CsNiO2 in I-42d by r²SCAN+U → bulk elastic modulus 69 GPa
orthorhombic Cs2Se2S in Pmn2_1, temperature: 300 by r²SCAN → lattice thermal conductivity along the c axis at 300 K (BTE, r2SCAN) 0.37 W/(m·K)
tetragonal Al2SiSe in I-42d, temperature: 300 by HSE06 → phonon thermal conductivity in the direction of highest conductivity at 300 K from HSE06 Boltzmann transport calculations 18.05 W/(m·K), HSE06-BTE average κ_lat at 300 K with no isotope scattering 18.54 W/(m·K), τ_4ph⁻¹/τ_tot⁻¹ for heat-carrying phonons at T = 300 K (HSE06, Boltzmann equation) 7.6 %, MFP below which phonons contribute 50% of κ_lat at 300 K (HSE06, BTE) 120.3 nm, κ_L along a at 300 K (HSE06, BTE) 18.05 W/(m·K), HSE06-BTE κ_l ∥ b at 300 K 18.05 W/(m·K)
V4S7 in P-3, (11-21) surface by r²SCAN → surface formation energy 0.45 J/m2